Simulation summary

Compound  Space group  Case  Functional  Remark  Result
amorphous In-Ga-Zn oxide (In:Ga:Zn = 1:2:1)  -  O atom (bonded to 1 In and 2 Ga at 1.89 to 2.10 Å), defect-free, quenched sample 1  HSE06 on r2SCAN geometries  such values missed their lab check; a learned potential made the glass  ¹⁷O quadrupolar coupling constant C_Q 5.06 MHz
amorphous Si3N4 with 4.3 NH2 and 4.3 NH per nm²  -  reaction N-H* + Hf(NMe2)4 → N-Hf(NMe2)3* + HNMe2 (Hf(NMe2)4 = tetrakis(dimethylamido)hafnium) at a full inhibitor layer of 1,2,4-triazole (bound by triazole + NH2* → C2H2N3* + NH3; 3.4 per nm²), less one molecule per cell,, 1.16 nm² cell, gas at 10 Pa  transition-state theory on rev-vdW-DF2//r2SCAN+rVV10  not checked against measurements; its edge-sharing tetrahedra may be unusually reactive; one patch of a glass that a learned potential made; the slab has a lower form; with estimated vibrations  log10 of net reaction events per site per second at 150 °C, disregarding competing reactions -7.5; log10 of net reaction events per site per second at 250 °C, disregarding competing reactions -7.2; log10 of net reaction events per site per second at 350 °C, disregarding competing reactions -7.1
Co (0001), bare  -  reaction [C5H7O2]* + Hf(NMe2)4 → NMe2* + [C5H7O2]Hf(NMe2)3* (Hf(NMe2)4 = tetrakis(dimethylamido)hafnium) at a full inhibitor layer of acetylacetone (enol) (bound by Hacac → C5H7O2* + ½ H2; 2.7 per nm²), 1.47 nm² periodic slab model  optB88-vdW//r2SCAN+rVV10  not checked against measurements; other bonds change too  reaction energy from the separated reactants to the adsorbed products 0.62 eV
one Au atom on substrate-free monolayer 1H-WS₂ with a W-centred vacancy including three of its first-shell S atoms (cut from the top face)  -  where the adatom comes to rest after approaching the upper face  r2SCAN+rVV10  this method missed its lab check  height above the mid-plane of the sheet 1.49 Å
a-InZnO (In:Zn = 1:2)  -  O atom (bonded to 2 In and 2 Zn; 3.37 Å from the defect) at an O vacancy (charge 0; the missing O was bonded to 2 In and 2 Zn; nearest metals In at 1.5 Å, Zn at 1.9 Å, In at 2.6 Å, Zn at 3.0 Å and Zn at 3.0 Å)  LAK on r2SCAN geometries  such values missed their lab check; a learned potential made the glass  ¹⁷O quadrupolar coupling constant C_Q 2.44 MHz
diamond cubic Si  -  complex formed by a substitutional Pt impurity and an O interstitial, charge +1, spin 1/2, about Cs symmetry, nucleus: Si with 1 Pt at 2.33 Å and 3 Si at 2.35 to 2.37 Å, 2.33 Å from the atom with the most spin  DFT-HSE06  probably depends on the cell's size; the isotropic part lacks core polarization  ²⁹Si a_iso -22.0 MHz; anisotropic ²⁹Si hyperfine constant b (A∥ = a + 2b) -15.6 MHz
process e⁻ + GaCl₂(OSiH₃) → GaCl₂⁻ + SiH₃O (DEA, gas phase)  -  -  ωB97M-V//ωB97X-D3(BJ)  not checked against measurements  0 K thermochemical limit for the reaction 1.23 eV
zinc-blende GeSi  F4̄3m, No. 216  Na interstitial, ordered structure, +1 charge state  DFT-HSE06  -  direction-independent on-site spring constant k of sodium 7.7 eV/Å²
reaction Ru(PhEt)(chd)(g) + 14 O2(g) → Ru(s) + 14 CO2(g) + 9 H2(g)  -  PhEt: ethylbenzene, chd: 1,3-cyclohexadiene  r2SCAN+rVV10//rev-vdW-DF2  this method missed its lab check, putting depositions too far uphill  electronic energy change of the reaction, ΔE -53.68 eV; reaction free energy at 200 °C with each gas at 1 bar -59.32 eV; reaction free energy at 300 °C with each gas at 1 bar -60.23 eV; reaction free energy at 400 °C with each gas at 1 bar -61.17 eV
ZrN  Fm3̄m, No. 225  isolated 0.46 nm thick (100) slab, 2-atomic-layer-thick film  PBEsol on rescaled r2SCAN geometries  this method missed its lab check on elements' work functions  work function 2.64 eV
alpha-Al2O3  R-3c  Sb on Al's site, charge -2, Sb relaxed off the site, no free-carrier scattering, 1e20 defects/cm³, averaged over directions  r2SCAN + T-matrix and Boltzmann transport  this method missed its lab check on dopants that give free carriers; the defect's scattering is probably a little low; may not be converged in the phonon mesh; the change in the bonds probably reaches beyond the atoms calculated  relative lowering of the 300 K lattice thermal conductivity 40 %; extra thermal resistivity at T = 300 K 17 m K/kW
zinc-blende-type Al₀.₆₇Sc₀.₃₃N alloyed with La at a cation fraction of 4.17%  -  unstressed, disorder represented by a single Al₃₀Sc₁₆La₂N₄₈ quasirandom cell  HSE06 on r2SCAN+rVV10 geometries  this method missed its lab check  theoretical electronic band gap (counting any defect levels) 3.54 eV
the gas-phase dissociative ionization e⁻ + RhCp(thf) → Rh(thf)⁺ + Cp + 2 e⁻  -  thf: tetrahydrofuran  r2SCAN-D4//ωB97X-D3(BJ)  not checked against measurements  0 K thermochemical limit for the reaction 9.48 eV
low-density non-crystalline InGaZnO₄ (mass density 4.75 g/cm³)  -  In atom (neighbours O at 2.08, 2.11, 2.27 and 2.39 Å; nearest metal Ga at 3.07 Å; 2.01 Å from the defect) with the most spin in its sphere at an O vacancy (charge +1; the missing O was bonded to 3 In and 1 Ga; nearest metals In at 2.0 Å, In at 2.3 Å, In at 2.5 Å, Ga at 2.7 Å and Zn at 3.5 Å)  HSE06 on r2SCAN geometries  a learned potential made the glass; this form is never the stable one in HSE06  s-channel spin population in the atom's projector augmented-wave sphere 0.139 electrons; np↑ − np↓ within the atomic PAW sphere 0.070 electrons; d contribution to the atomic spin moment inside the PAW sphere 0.007 electrons
RP-structured Sr₅Ti₄O₁₃  -  (001) film at +3% biaxial strain, space group Cmc21  DD-PBE0 on r2SCAN+rVV10 geometries  not checked against measurements  theoretical electronic band gap 3.94 eV
reaction Ti(CH3CH(CH3)O)4* + H* → Ti(CH3CH(CH3)O)3* + CH3CH(CH3)OH* on Al-terminated Al3Ti(110)  -  -  harmonic transition-state theory on optB88-vdW//rev-vdW-DF2  the same calculation in rev-vdW-DF2 missed its lab check on barriers; the saddle is only one stage's, and another may be higher; DFT didn't follow the whole path  common logarithm of the rate constant of the forward reaction in s⁻¹ per site, at 200 °C and unit coverages -6.9; common logarithm of the rate constant of the forward reaction in s⁻¹ per site, at 300 °C and unit coverages -3.2; common logarithm of the rate constant of the forward reaction in s⁻¹ per site, at 400 °C and unit coverages -0.7; log₁₀(k_−1/s⁻¹), reverse step, per site with θ = 1 for each reacting adsorbate, T = 300 °C 4.7
amorphous 2:3:1 indium-gallium-zinc oxide  -  Ga atom (neighbours O at 1.80, 1.85, 1.89 and 1.89 Å; nearest metal Ga at 2.91 Å; 2.92 Å from the defect) at interstitial H (charge +1; as a hydroxyl; nearest metals Ga at 2.6 Å, Zn at 2.6 Å, Ga at 2.6 Å, Ga at 2.9 Å and Ga at 3.3 Å)  HSE06 ΔSCF on r2SCAN geometries  not checked against measurements; a learned potential made the glass; without the cell's charged background, about 0.2 eV higher per unit of positive charge  ΔEB(Ga 2p) with respect to the pristine-film Ga average 0.55 eV
zinc-blende InP  F-43m  interstitial Ru, with the pure elements as reservoirs  r2SCAN+rVV10 with HSE06 band edges  a lower state may be missing; not checked against measurements  ΔHf (EF = E_VBM + Eg/2) 3.03 eV; favoured charge state with the Fermi energy at the middle of the band gap 1 e
normal Si-Si bond near the interface between nitrided SiO₂ and Si(001)  -  d = 1.2 Å into Si from interface 1, site coordinated by 1 N and 3 Si atoms  DFT-HSE06  one site in one model  net spin polarization N↑ − N↓ in charge state 0 0.00 Bohr magnetons; closest Si–Si distance across the vacancy at charge 0 2.51 Å
B/Y co-substituted wurtzite AlN with cation-site fractions of 12.5% B and 12.5% Y  -  stress-free, Al₃₆B₆Y₆N₄₈ SQS supercell, one configuration, monodomain  DFT-HSE06  not checked against measurements  elastic stiffness C11 296 GPa; elastic stiffness C12 128 GPa; elastic stiffness C13 121 GPa; elastic stiffness C33 275 GPa; elastic stiffness C44 90 GPa
gas-phase reaction TeH(vinyl) → TeH2 + C2H2  -  -  transition-state theory on r2SCAN-D4//PBE0-D3(BJ)  not checked against measurements  log10[k∞(200 °C)/s⁻¹] -11.2; log10[k∞(300 °C)/s⁻¹] -6.7; log10[k∞(400 °C)/s⁻¹] -3.5
gaseous TeO2⁻  -  doublet, anion of: tellurium dioxide  ωB97X-D3(BJ)  -  zero point energy (ZPE) 0.118 eV
4H-SiC  P63mc  Be on C's site, 4H polytype, quasi-cubic (k) C site, charge -2, no free-carrier scattering, 1e20 defects/cm³  PBEsol (partly with r2SCAN force constants) + T-matrix and Boltzmann transport  the same calculation in r2SCAN missed its lab check on dopants that give free carriers; the change in the bonds probably reaches beyond the atoms calculated  avg. phonon-defect scattering rate (ΔM only, f = 2 THz) 0.00091 ns⁻¹; avg. phonon-defect scattering rate (ΔM only, f = 3 THz) 0.0046 ns⁻¹; avg. phonon-defect scattering rate (ΔM only, f = 4 THz) 0.015 ns⁻¹; avg. phonon-defect scattering rate (ΔM only, f = 6 THz) 0.084 ns⁻¹; avg. phonon-defect scattering rate (ΔM only, f = 8 THz) 0.35 ns⁻¹; avg. phonon-defect scattering rate (ΔM only, f = 12 THz) 0.45 ns⁻¹
Rh₄Pb₅  Fmmm, No. 69  relaxed using the r2SCAN functional, a the shortest axis and c the longest  HSE06 + Boltzmann transport with a constant mean free path  the same calculation in r2SCAN missed its lab check; a component's sign depends on the scattering that is assumed  ordinary Hall effect (OHE) coefficient in a weak a-axis magnetic field at 295 K (negative for electrons) 6.18 ×10⁻¹⁰ m³/C; low-field ordinary Hall constant at 295 K for a field applied along the b direction (positive if hole-like) -0.861 ×10⁻¹⁰ m³/C; ordinary Hall coefficient R0 in the low-field limit (T = 295 K, H ∥ c, negative for electrons) 4.05 ×10⁻¹⁰ m³/C; orientationally averaged weak-field ordinary Hall coefficient at 295 K 3.12 ×10⁻¹⁰ m³/C